Computed values

Crystal, Symmetry, Case, Theory, Remark, Result
Al₄PtCo₂Ru, -, "(11-20)-cut slab, roughly 8 Å in thickness, corresponding to a {110} face of the cubic parent", PBEsol, -, lattice constant a 7.158 Å; lattice constant b 7.168 Å; mean distance to the nearest neighbour 2.471 Å; height between the outermost atoms 6.452 Å
GaN, -, "(110)-cut slab, ≈8-Å-thick layer", HSEsol, -, electron affinity 4.91 eV
orthorhombic In₄IrLa, "Pmma, no. 51", "(001) slab, film 22.3 angstroms in thickness", HSE06, -, density of states within about 0.2 eV of the Fermi level 0.233 states/eV per atom
orthorhombic Ba₅As₂P, "Ama2, no. 40", -, PET-MAD-S 1.6 (machine-learned potential), -, energy of formation -1.23 eV per atom
Ge2Se3, R-3m, "P substituting for Se (6-fold site), 1 in 21", r2SCAN+rVV10, -, density of states within about 0.4 eV of the Fermi level 0.371 states/eV per atom
trigonal InSbSSe₂, "P3m1, no. 156", "free-standing 2D crystal, number of layers: 2", HLE17, doubtful, electron affinity 5.49 eV
monoclinic GeBiSbSe₄, "Pm, no. 6", -, HSE03, doubtful: it includes the strain energy of another functional's geometry, energy of mixing from GeBi2Se4 and GeSb2Se4 in the R3m structure 0.699 meV/atom
orthorhombic ordered HgSe₀.₂₅Te₀.₇₅, "Pmn2₁, no. 31", "P(Se) center, sublattice concentration 1/4", HSE06, -, substitution energy 1.41 eV
CoGaGe, F-43m, -, HSE06, -, theoretical band gap 0.00 eV
tetragonal Al₃In₂PAs₄, "I-4m2, no. 119", "neutral V(Al) center (next to 2 As and 2 P), relative to the pure elements, supercell of 30 atoms", r2SCAN+D3(BJ)-ATM, doubtful: it includes the strain energy of another functional's geometry, defect formation energy 4.96 eV
monoclinic SnHfS₃Te, "Cm, no. 8", -, rVV10, -, density of states within about 0.4 eV of the Fermi level 0.167 states/eV per atom
In2Al2AsSb3, P3m1, "neutral As-on-Sb antisite (site 1 of 3), 32-atom cell, from the pure elements", r2SCAN, -, defect formation energy -0.30 eV
TiS, P-6m2, -, LDA, -, density of states within about 0.4 eV of the Fermi level 0.376 states/eV per atom
Ta2W2Se7Te, Pm, "Fe substituting for Ta (next to 5 Se and 1 Te), 1 in 4", r2SCAN+rVV10, -, density of states within about 0.4 eV of the Fermi level 0.276 states/eV per atom; largest spin moment on one atom 2.603 μB
tetragonal Ir₂CaSiGe, "I4mm, no. 107", -, PBEsol, -, volume 17.1 Å³ per atom
Cd2Zn2S3Se, R3m, "(11-20) surface, 10.0 Å film", HSE06, -, theoretical smallest direct gap 2.679 eV